## ZrTiC2 (space group R-3m)
DFT (r2SCAN) results
density of states within about 0.2 eV of the Fermi level: 0.134 states/eV per atom

## W2S5O (space group I4/mmm)
SOGGA results
bulk modulus: 120 GPa

## AuV8Ta3 (space group P3m1, #156), Sc substituting for Ta (next to 3 Au, 1 Ta and 12 V), x_Sc = 16.7%
DFT (r2SCAN) results
lattice constant a: 5.037 Å
lattice constant c: 8.149 Å
mean distance from the doped site to its 16 nearest neighbours: 2.992 Å
change in volume per atom: 1.006 %

## Ga6Ca2SiGe (space group Amm2, #38)
MS0 results
remark: doubtful: it includes the strain energy of another functional's geometry
formation energy: -0.28 eV/atom

## SrSiAs2 (space group I-42d, #122)
PBEsol+D3(BJ) results
calculated band gap: 0.79 eV

## Ag2Au7 (space group P-31m, #162)
DFT (r2SCAN) results
formation energy: -0.04 eV/atom

## AlAg2Y3 (space group P4/mmm, #123), Zn substituting for Ag, 1-in-8 replacement
DFT (r2SCAN) results
density of states within about 0.4 eV of the Fermi level: 0.627 states/eV per atom

## AlRh2Mg (space group P4/mmm, #123), neutral Rh on the Mg site, supercell size: 32 atoms, reference: pure elements
DFT (PBEsol) results
formation energy: 1.67 eV

## Zn6MgO7 (space group R3m, #160)
TM results
remark: doubtful: it includes the strain energy of another functional's geometry
formation energy: -1.60 eV/atom

## Sn2V4Nb3 (space group P-3m1, #164), (11-20) surface plane, t_film = 6.7 Å
DFT-LDA results
density of states within about 0.2 eV of the Fermi level: 1.269 states/eV per atom

## Ti2RhPtCu2Al2 (space group P-4m2)
rev-vdW-DF2 results
density of states within about 0.4 eV of the Fermi level: 0.556 states/eV per atom

## ZnPt2Rh (space group Cmmm, #65), neutral vacancy on the Pt sublattice, 32-atom host supercell
hybrid DFT (HSE06) results
density of states within about 0.4 eV of the Fermi level: 0.575 states/eV per atom